Computed values

PBE0-D3(BJ)//ωB97X-D3(BJ) run on the gas-phase dissociation (SiCl3)2O → SiCl3OSiCl2 + Cl, parent molecule: hexachlorodisiloxane (remark: not checked against measurements) finished: bond dissociation energy (BDE) at 0 K = 4.69 eV
r2SCAN+rVV10 run on Sn(NMe2)4 adsorbed on bare TiN(100), coverage 0.86 per nm², intact (remark: at best metastable, as a reacted form is lower in r2SCAN+rVV10) finished: net Bader charge of the adsorbate = -0.10 e, ΔWF on adsorption = -0.51 eV
optB86b-vdW run on monolayer SnSe2 on a polar monolayer of α-In2Se3-type Ga2Se3, 1×1 on 1×1 cells, the polar layer strained to fit, the polar layer's dipole towards SnSe2, which lies on its fourfold side (remark: not checked against measurements; rough, as the gap is nearly or fully closed) finished: interlayer binding energy = 20.26 meV/Å², distance from the top atomic plane of the lower layer to the bottom atomic plane of the upper layer = 3.050 Å
LAK on r2SCAN geometries run on underdense amorphous InGaZnO4 of density 5.53 g/cm³, Zn atom (bonded to 4 O; 3.51 Å from the defect) at interstitial H (charge -1; as H on metal; nearest metals In at 1.9 Å, In at 2.0 Å, Zn at 2.2 Å, Ga at 3.2 Å and Zn at 3.3 Å) (remark: such values missed their lab check; a learned potential made the glass; usually not the lowest form at this charge) finished: QCC C_Q for Zn-67 = 14.3 MHz
PBEsol + non-self-consistent spin-orbit coupling on rescaled r2SCAN geometries run on rhodium aluminide in Pm-3m, No. 221, freestanding 1.89-nm-thick (110)-oriented thin film, 9-atomic-layer film with current flowing along [001] at 300 K (remark: not checked against measurements) finished: ballistic conductance per unit width at E − EF = -0.2 eV = 12.4 G₀/nm, ballistic conductance per unit width at E − EF = -0.1 eV = 12.5 G₀/nm, ballistic conductance per unit width at E − EF = +0.1 eV = 13.3 G₀/nm, ballistic conductance per unit width at E − EF = +0.2 eV = 13.9 G₀/nm
HSE06 + Boltzmann transport with a constant relaxation time run on Nb5N6 in P63/mcm, r2SCAN structure (remark: the same calculation in r2SCAN missed its lab check on Hall coefficients for a constant mean free path; a component's sign depends on the scattering that is assumed) finished: ordinary low-field Hall coefficient RH for B ∥ a at 295 K (negative for electrons) = -7.69 ×10⁻¹⁰ m³/C, weak-field ordinary Hall constant at 295 K for a c-axis field (positive if hole-like) = -0.268 ×10⁻¹⁰ m³/C, direction-averaged initial slope dρ_H/dB of the ordinary Hall resistivity at 295 K (negative if electron-like) = -5.22 ×10⁻¹⁰ m³/C
optB88-vdW//rev-vdW-DF2 run on the reaction Zn(C2H5)* → Zn* + C2H5* on Cu(111) (remark: this method puts whole depositions too far uphill) finished: surface reaction energy ΔE, each adsorbate in its own cell = 0.61 eV
RPBE//r2SCAN+rVV10 run on restructured clean m-HfO2(001) after substituting 2 Br for each of 2.8 O atoms per nm², reaction O(surface) + Br2(g) → 2 Br(surface) + 1/2 O2(g), 1.05 nm² slab cell (remark: not checked against measurements; a rebuilt layer, which a real surface needn't reach) finished: mean reaction energy between zero coverage and this coverage = 0.50 eV
r2SCAN-D4//ωB97X-D3(BJ) run on gas-phase dissociative electron attachment e⁻ + ReO3(OMe) → ReO3 + OCH3⁻ (remark: not checked against measurements) finished: thermochemical reaction threshold ΔE(0 K) = 2.84 eV
HISS run on an N dangling bond (backed by two Si) near the interface of SiO2 on Si3N4, 3.7 Å into the amorphous Si3N4 from interface 2 (remark: one site in one model; a metastable level in HSE06; the glass itself may hold the carrier; the defect moves or rebonds away from this site; the same calculation in HSE06 missed its lab check) finished: Et − Ev (+1/0), a-Si3N4 = 0.78 eV
DD-RSH-CAM run on aluminium nitride, P interstitial (remark: the guest may have taken a host atom's site) finished: nearest-neighbor P-Al distance (charge state -3) = 2.08 Å
LDA run on wurtzite Al0.67Sc0.33N with 16.7% Y on the cation sublattice, (0001) film, biaxial strain ε = +3%, one Al24Sc16Y8N48 quasirandom cell, no domain walls (remark: not checked against measurements) finished: stiffness tensor element c11 = 241 GPa, stiffness tensor element c12 = 150 GPa, stiffness tensor element c13 = 129 GPa, stiffness tensor element c33 = 132 GPa, stiffness tensor element c44 = 121 GPa
r2SCAN+rVV10 run on H-covered Ge(001)-2×1, strained by +1.5% in its plane, reaction H* + H* → H2(g) (recombinative desorption) with one atom from each of two neighbouring top atoms that aren't dimerised (GeH-H and GeH-H), 2.64 nm² cell (remark: this method missed its lab check on barriers; a lower path may exist) finished: activation energy barrier (Ea) = 2.05 eV, energy barrier of the reverse surface reaction, from adsorbed products = 2.07 eV
ωB97M-V//ωB97X-D3(BJ) run on gas-phase ion-pair formation e⁻ + GeN → Ge⁻ + N⁺ + e⁻, parent molecule: germanium mononitride (remark: not checked against measurements) finished: thermochemical reaction threshold ΔE(0 K) = 16.83 eV
r²SCAN run on interstitial O in amorphous In-Zn oxide (In:Zn = 5:1), at a site where it rests at charge 0 as a peroxide ion, with O bonded to In at 2.24 Å, In at 2.26 Å, In at 2.48 Å, and O bonded to Zn at 1.99 Å, In at 2.16 Å, In at 2.47 Å (remark: a learned potential made the glass; not checked against measurements, and a related check on crystals missed; one site in one model) finished: (2-/0) charge transition level above the VBM = 0.40 eV
ωB97M-V//ωB97X-D3(BJ) run on homogeneous gas-phase protolytic reaction between SiH3CH3 and HCl producing SiH3Cl and CH4 finished: ΔH_rxn at 298 K = -91.2 kJ mol⁻¹, Gibbs free energy of reaction at 100 °C and 1 bar = -89.3 kJ mol⁻¹, Gibbs free energy of reaction at 200 °C and 1 bar = -88.6 kJ mol⁻¹, Gibbs free energy of reaction at 300 °C and 1 bar = -87.6 kJ mol⁻¹, Gibbs free energy of reaction at 400 °C and 1 bar = -86.5 kJ mol⁻¹